Simulation summary

CCSD(T)//PBE0-D3(BJ) gives the gas-phase reaction SbH2(NEt2) → SbH2(NHEt) + C2H4 (remark: not checked against measurements) a ΔH^‡(298 K), single step of 253.9 kJ/mol.
r²SCAN-D4//ωB97X-D3(BJ) predicts that gas-phase protolytic ligand exchange between NbF5 and HN(CH3)2 forming Nb(N(CH3)2)F4 and HF (remark: the same calculation in ωB97M-V missed its lab check on activation energies; the saddle lies below the separated products) has an enthalpy of the singlet transition state relative to the separated reactants at 298 K of 36.7 kJ/mol.
PBE0-D3(BJ)//ωB97X-D3(BJ) predicts that the addition reaction MoO2Br2 + H2 → Mo(OH)2Br2 in the gas phase (remark: not checked against measurements) has an enthalpy of the singlet transition state relative to the separated reactants at 298 K of 193.8 kJ/mol.
PW6B95-D3(BJ)//ωB97X-D3(BJ) predicts that the gas-phase ligand exchange Si(CH3)3(N(CH3)2) + Al(CH3)3 → Si(CH3)4 + Al(N(CH3)2)(CH3)2 (remark: not checked against measurements) has an enthalpy of the singlet transition state relative to the separated reactants at 298 K of 51.0 kJ/mol.
r²SCAN-D4//ωB97X-D3(BJ) gives the gas-phase ligand exchange Ru(Me-amd)2(CO)2 + SiH2Cl2 → Ru(Me-amd)Cl(CO)2 + SiH2ClN(C(CH3)(NCH3))(CH3) (Me-amd: N,N'-dimethylacetamidinate) (remark: not checked against measurements; the saddle lies below the separated products) an enthalpy of the singlet transition state relative to the separated reactants at 298 K of 12.6 kJ/mol.
PBE0-D3(BJ)//ωB97X-D3(BJ) gives the gas-phase oxidative addition Ru(chd)(CO)2 + CH4 → RuH(CH3)(chd)(CO)2 (chd: 1,3-cyclohexadiene) (remark: the same calculation in ωB97M-V missed its lab check on activation energies) an enthalpy of the singlet transition state relative to the separated reactants at 298 K of 60.8 kJ/mol.
ωB97M-V//ωB97X-D3(BJ) predicts that the gas-phase abstraction SiH2Cl2 + O → SiHCl2 + OH (remark: this method missed its lab check on activation energies) has an activation enthalpy at 298 K relative to the separated reactants on the triplet surface of 3.3 kJ/mol.
ωB97M(2)//PBE0-D3(BJ) predicts that the gas-phase reaction Hf(NHtBu)4 → Hf(NH2)(NHtBu)3 + Me2C=CH2 (remark: not checked against measurements) has a ΔH^‡(298 K), single step of 294.1 kJ/mol.
CCSD(T)//PBE0-D3(BJ) gives the gas-phase reaction BH2(NEt2) → BH + HNEt2 (remark: not checked against measurements; the saddle lies below the separated products) a ΔH^‡(298 K), single step of 433.7 kJ/mol.
ωB97M-V//PBE0-D3(BJ) gives the gas-phase reaction SiH3(NMe2) + H2O → SiH2(NMe2)(OH) + H2 (remark: not checked against measurements; the barrier from the reactants' complex may be much higher) a ΔH^‡ at 298 K for one step, referenced to isolated reactants of 125.8 kJ/mol, a one-step Gibbs free energy barrier at 298 K and 1 bar relative to the separated reactants of 173 kJ/mol, a one-step Gibbs free energy barrier at 500 K and 1 bar relative to the separated reactants of 205 kJ/mol and a one-step Gibbs free energy barrier at 700 K and 1 bar relative to the separated reactants of 237 kJ/mol.
ωB97M-V//PBE0-D3(BJ) predicts that the gas-phase reaction GeH3(NEt2) → GeH3(NHEt) + C2H4 (remark: not checked against measurements) has a ΔH^‡(298 K), single step of 267.2 kJ/mol, a Δ‡G (one step, 298 K, 1 bar) of 268 kJ/mol, a Δ‡G (one step, 500 K, 1 bar) of 268 kJ/mol and a Δ‡G (one step, 700 K, 1 bar) of 268 kJ/mol.
ωB97M-V gives the gas-phase reaction Ta(O)Et3 → Ta(O)HEt2 + C2H4 (remark: not checked against measurements; the saddle lies below the separated products) a ΔH^‡(298 K), single step of 116.4 kJ/mol, a Δ‡G (one step, 298 K, 1 bar) of 131 kJ/mol, a Δ‡G (one step, 500 K, 1 bar) of 138 kJ/mol, a Δ‡G (one step, 700 K, 1 bar) of 144 kJ/mol and a Δ‡S (one step, 298 K, 1 bar) of -49 J/(mol K).
r²SCAN-D4//PBE0-D3(BJ) gives the gas-phase reaction WO(OiPr)4 → W(O)H(OiPr)3 + Me2CO (remark: not checked against measurements) a ΔH^‡(298 K), single step of 168.8 kJ/mol.
ωB97M(2)//PBE0-D3(BJ) predicts that the gas-phase reaction MoCp2H2 + H2 → MoCpH3 + CpH (remark: not checked against measurements; the saddle lies below the separated products; the products need a change of spin; oxidative addition wasn't searched) has a ΔH^‡ at 298 K for one step, referenced to isolated reactants of 227.8 kJ/mol.
r²SCAN-D4//PBE0-D3(BJ) gives the gas-phase reaction Zr(NEtMe)4 → Zr(NHMe)(NEtMe)3 + C2H4 (remark: not checked against measurements) a ΔH^‡(298 K), single step of 255.4 kJ/mol.
ωB97M-V//ωB97X-D3(BJ) predicts that the gas-phase reaction MoO2Br2 + C6H5OH → MoO(OC6H5)(OH)Br2 (second reactant: a molecular model of a phenolic hydroxyl; surface modeled: an oxidised carbon mask, or a resist) (remark: not checked against measurements) has an enthalpy of the singlet transition state relative to the separated reactants at 298 K of 76.7 kJ/mol.